DFT results

| compound | case | functional | remark | log₁₀ of the second-order rate constant (cm³ molecule⁻¹ s⁻¹) in the infinite-pressure limit at 100 °C | log₁₀ of the second-order rate constant (cm³ molecule⁻¹ s⁻¹) in the infinite-pressure limit at 200 °C | log₁₀ of the second-order rate constant (cm³ molecule⁻¹ s⁻¹) in the infinite-pressure limit at 300 °C | log₁₀ of the second-order rate constant (cm³ molecule⁻¹ s⁻¹) in the infinite-pressure limit at 400 °C |
|---|---|---|---|---|---|---|---|
| oxidative addition reaction Ru(dmbd)(CO)2 + NH3 → RuH(dmbd)(NH2)(CO)2 in the gas phase | dmbd: 2,3-dimethylbutadiene | transition-state theory with Eckart tunneling on PW6B95-D3(BJ)//ωB97X-D3(BJ) | the same calculation in ωB97M-V missed its lab check on rates; may be far slower at low pressure | -26.7 | -24.0 | -22.2 | -20.9 |
| the gas-phase protolysis SiHCl3 + HN(CH3)2 → SiCl3N(CH3)2 + H2 | - | transition-state theory with Eckart tunneling on PW6B95-D3(BJ)//ωB97X-D3(BJ) | the same calculation in ωB97M-V missed its lab check on rates | -31.4 | -28.0 | -25.7 | -24.1 |
| gas-phase ligand-exchange reaction MoO2Br2 + Al(C2H5)3 → MoO2(C2H5)Br + Al(C2H5)2Br | - | transition-state theory with Eckart tunneling on r2SCAN-D4//ωB97X-D3(BJ) | not checked against measurements; overstated, as the saddle lies below the reactants | -10.2 | -11.4 | -12.3 | -12.8 |
| gas-phase addition of N2H4 to MoO2Br2 to form MoO(NH2NH)(OH)Br2 | - | transition-state theory with Eckart tunneling on PBE0-D3(BJ)//ωB97X-D3(BJ) | not checked against measurements; may be far slower at low pressure | -21.5 | -20.3 | -19.4 | -18.7 |
| homogeneous gas-phase protolytic reaction between TiCl4 and HI producing TiCl3I and HCl | - | transition-state theory with Eckart tunneling on PBE0-D3(BJ)//ωB97X-D3(BJ) | the same calculation in ωB97M-V missed its lab check on rates | -19.8 | -18.2 | -17.1 | -16.3 |
| gas-phase ligand exchange Rh(acac)(cod) + Si2H6 → RhH(cod) + CH3C(O)CHC(CH3)OSiH2SiH3 | acac: acetylacetonate, cod: 1,5-cyclooctadiene | transition-state theory with Eckart tunneling on PW6B95-D3(BJ)//ωB97X-D3(BJ) | not checked against measurements | -27.4 | -23.4 | -21.7 | -20.6 |
| gas-phase reaction HCl + SiH(NH2)3 → H2 + SiCl(NH2)3 | second reactant: a molecular model of a hydride on nitride; surface modeled: silicon nitride | transition-state theory with Eckart tunneling on ωB97M-V//ωB97X-D3(BJ) | not checked against measurements | -26.4 | -23.7 | -21.8 | -20.6 |
| homogeneous gas-phase protolytic reaction between SiH2Cl2 and CH3OH producing SiH2ClOCH3 and HCl | - | transition-state theory with Eckart tunneling on ωB97M-V//ωB97X-D3(BJ) | this method missed its lab check on rates; part of the path wasn't followed, so the barrier may be higher | -19.7 | -18.5 | -17.7 | -17.2 |
| reaction In(CH3)3(g) + SiH2Cl2(g) → In(SiHCl2)(CH3)2(g) + CH4(g) | - | transition-state theory with Eckart tunneling on ωB97M-V//ωB97X-D3(BJ) | not checked against measurements | -34.7 | -30.7 | -27.9 | -26.0 |
| the gas-phase silylation Ga(CH3)3 + SiH4 → Ga(SiH3)(CH3)2 + CH4 | - | transition-state theory with Eckart tunneling on PBE0-D3(BJ)//ωB97X-D3(BJ) | not checked against measurements | -29.6 | -26.1 | -23.8 | -22.0 |
| gas-phase abstraction Ru(C6H6)(chd) + CH3 → Ru(cyclo[CH2CHCHCHCHCH])(C6H6) + CH4 | chd: 1,3-cyclohexadiene | transition-state theory with Eckart tunneling on PW6B95-D3(BJ)//ωB97X-D3(BJ) | not checked against measurements | -16.6 | -16.1 | -15.6 | -15.3 |
| gas-phase oxidative-addition pathway from IrCl(CO)2 + H2O to IrH(OH)Cl(CO)2 | - | transition-state theory with Eckart tunneling on PW6B95-D3(BJ)//ωB97X-D3(BJ) | the same calculation in ωB97M-V missed its lab check on rates; may be far slower at low pressure | -19.6 | -18.4 | -17.6 | -17.0 |
| gas-phase reaction MoCl5 + B(OH)(OSiH3)2 → Mo(OB(OSiH3)2)Cl4 + HCl | second reactant: a molecular model of boron's hydroxyl; surface modeled: silica | transition-state theory with Eckart tunneling on ωB97M-V//ωB97X-D3(BJ) | not checked against measurements | -19.4 | -18.7 | -18.2 | -17.8 |
| the gas-phase ligand exchange TiBr4 + SiH2Cl2 → TiBr3Cl + SiH2BrCl | - | transition-state theory with Eckart tunneling on PW6B95-D3(BJ)//ωB97X-D3(BJ) | not checked against measurements | -28.1 | -25.2 | -23.3 | -21.9 |
| the gas-phase abstraction Ir(MeCp)(chd) + O → Ir(cyclo[C(CH2)CHCHCHCH])(chd) + OH | chd: 1,3-cyclohexadiene | transition-state theory with Eckart tunneling on ωB97M-V//ωB97X-D3(BJ) | not checked against measurements; a lower saddle may exist | -13.5 | -13.2 | -13.1 | -12.9 |
| the gas-phase ligand exchange CuCl + Al(C2H5)3 → Cu(C2H5) + Al(C2H5)2Cl | - | transition-state theory with Eckart tunneling on PW6B95-D3(BJ)//ωB97X-D3(BJ) | not checked against measurements; in ωB97M-V at 300 °C it's limited by collisions, so only an upper bound; overstated, as the saddle lies below the reactants; the pair may be trapped as a complex | -9.5 | -9.5 | -9.4 | -9.4 |